Calculated properties

AlH3Cl + Rh(CO)2 → RhH(CO)2 + AlH2Cl reaction with all species adsorbed on Al/Rh-terminated RhAl(110) | r2SCAN+rVV10//rev-vdW-DF2 (remark: this method puts whole depositions too far uphill) | reaction energy (each species adsorbed separately): -0.09 eV
amorphous SiO2 bearing 2.1 trimethylsiloxy groups and 2.1 OH groups per nm², etch step (*O)3Si(OH) + HF(g) → (*O)2SiF(OH) + *OH (HF breaking the Si-O back bond), initial d(Si-O) = 1.60, 1.61, 1.62, 1.65 Å at the reacting Si, 1.60 Å bond broken, cell area 1.45 nm² | transition-state theory on HSE06-D3(BJ)//r2SCAN+rVV10 (remark: r2SCAN+rVV10 missed its lab check on barriers; one patch of a glass that a learned potential made; one site of one small amorphous model) | log10 of the rate of crossing the barrier in s⁻¹ (from the gas at 1 Torr, per free site, 25 °C): -16.6 | log10 of the rate of crossing the barrier in s⁻¹ (from the gas at 1 Torr, per free site, 250 °C): -8.6 | log10 of the rate of crossing the barrier in s⁻¹ (from the gas at 1 Torr, per free site, 600 °C): -4.4 | log10 of the rate constant of crossing the barrier in s⁻¹ (from the adsorbed state, 25 °C): -12.6 | log10 of the rate constant of crossing the barrier in s⁻¹ (from the adsorbed state, 250 °C): -1.9 | log10 of the rate constant of crossing the barrier in s⁻¹ (from the adsorbed state, 600 °C): 3.7
amorphous HfO2 with 6.7 OH/nm², HfCl4 adsorbed, 10 Pa gas pressure, 1.19 nm² cell | transition-state theory on rev-vdW-DF2//r2SCAN+rVV10 (remark: not checked against measurements; one patch of a glass that a learned potential made) | log10 of the equilibrium fractional coverage by the intact molecule, ignoring reactions (250 °C): 0.0
C14 ScRu2, after r2SCAN structural relaxation | HSE06 + Boltzmann transport with a constant mean free path (remark: not checked against measurements) | transverse orbital magnetoresistance Δρ/ρ (averaged over three axes, with field times mean free path at 100 T nm): 2.3 % | transverse orbital magnetoresistance Δρ/ρ (averaged over three axes, with field times mean free path at 1000 T nm): 56 % | longitudinal orbital magnetoresistance Δρ/ρ (averaged over three axes, with field times mean free path at 100 T nm): 1.0 % | longitudinal orbital magnetoresistance Δρ/ρ (averaged over three axes, with field times mean free path at 1000 T nm): 18 %